Crystal & Case & Functional & Remark & Core-level O 1s binding-energy shift (relative to O bonded to S in gaseous MeSO3H, 1.43 Å from its heavy neighbour) [eV] \\
\hline
α-cristobalite SiO$_{2}$(101) with 4.9 Q³ silanols/nm² & O atom (in a molecule with no bond to the surface; bonded to S; accepting 2 H bonds from O) of intact adsorbed MeSO3H, adsorbate coverage of 0.61 per nm² & PBEsol ΔSCF on r²SCAN+rVV10 geometries & not checked against measurements & -0.54 \\